Simulation summary

crystal & symmetry & system & theory & remark & result \\
\hline
wollastonite (CaSiO3) & P-1 & substitutional C impurity at the O site (C(O)), 2i site at (0.27, 0.32, 0.28), under the growth conditions most favorable for the defect & r²SCAN with HSE06 band edges & - & defect formation energy ΔHD,q (q = +1, EF = EV) 1.10 eV; defect formation energy ΔHD,q (q = 0, EF = EV) 3.85 eV; defect formation energy ΔHD,q (q = -1, EF = EV) 7.65 eV; defect formation energy ΔHD,q (q = -2, EF = EV) 12.86 eV \\
CuHg2AlTe4 & Pmn21 & N on Te's site, site 2a at 0 0.14 0.65 & r²SCAN+rVV10 with HSE06 band edges & - & acceptor level (0/-) above Ev 0.03 eV; acceptor level (0/-) below Ec 0.98 eV \\
yttrium aluminium monoclinic (Y4Al2O9) & - & substitutional Mg impurity at the Y site (Mg(Y)), on the 4e position, fractional coordinates 0.41, 0.63, 0.06 & r²SCAN with HSE06 band edges & further charges may be stable & FWHM at 300 K of the luminescence from electron capture by a centre of charge 0 0.73 eV \\
monoclinic ordered Hf0.5Zr0.5O2 & Pc & substitutional Sc impurity at the Hf site complexed with a substitutional Y impurity at the Hf site (Sc(Hf)–Y(Hf)), chemically ordered alloy & PBE0 & - & binding energy Eb (energy released on pairing) for (Sc(Hf)–Y(Hf))^0 from Sc(Hf)^0 + Y(Hf)^0 0.56 eV; binding energy Eb (energy released on pairing) for (Sc(Hf)–Y(Hf))^2- from Sc(Hf)^- + Y(Hf)^- -0.14 eV \\
triclinic K2S2O8 & P-1 & (010) surface plane, top layer O, then K, from the bulk band edges & r²SCAN & - & ionization potential 7.36 eV \\
rhombohedral MgZnSeS & R3m & substitutional Li impurity at the Mg site (Li(Mg)), in the growth limit that most favours this defect & r²SCAN with HSE06 band edges & further charges may be stable & defect formation energy ΔHD,q (q = 0, EF = EV) 0.88 eV; defect formation energy ΔHD,q (q = -1, EF = EV) 1.45 eV \\
PtS & P42/m & interstitial Cu, in the growth that favours it most & r²SCAN with HSE06 band edges & - & midgap formation energy 1.19 eV \\
trigonal BiTiSbO6 & P-31c & (10-10) surface plane, top layer a half-occupied layer of Bi2O4, then TiSb & r²SCAN & - & specific surface energy 1.09 J m⁻² \\
orthorhombic KNd2CuS4 & Cmcm & (100) surface plane, top layer KNd2CuS4, then KNd2CuS4, from the bulk band edges & HSE & 4f levels left out & ionization potential 5.01 eV \\
monoclinic ZrO2 & P21/c & C on O's site next to C on O's site & HSE & a level of C_O–C_O may be missing & binding energy Eb (energy released on pairing) for EF at midgap 4.47 eV; binding energy Eb (energy released on pairing) for EF at the CBM -0.90 eV; binding energy Eb (energy released on pairing) for neutral defects 4.79 eV \\
rhombohedral CrSiS3 & R-3 & - & r²SCAN+rVV10 & - & calculated band gap energy Eg of the free-standing monolayer 1.85 eV; calculated minimum direct band gap of the monolayer 1.95 eV \\
rhombohedral BiWO2 & R-3m & neutral Bi-site vacancy (V(Bi)), Bi-rich limit & r²SCAN+U & - & defect formation energy -0.15 eV \\
Ti2O(PO4)2 & P-1 & interstitial H & r²SCAN with HSE06 band edges & - & donor level (+/0) above Ev 3.49 eV; donor level (+/0) below Ec 1.31 eV \\
tetragonal Zn2SnSe4 & I-4 & Sn-site vacancy (V(Sn)), in the growth limit that most favours this defect & r²SCAN+rVV10 with HSE06 band edges & further charges may be stable & midgap formation energy 2.54 eV \\
monoclinic MgZn2Se3 & Cc & (010) surface plane, top layer MgZnSe2, then Zn2Se2, from the bulk band edges & HSE & - & CBM depth below vacuum 3.64 eV \\
monoclinic AlWO4 & C2/m & W-site vacancy (V(W)) & r²SCAN with HSE06 band edges & further charges may be stable & transition level (2+/2-) above Ev 1.45 eV; transition level (2+/2-) below Ec 0.89 eV \\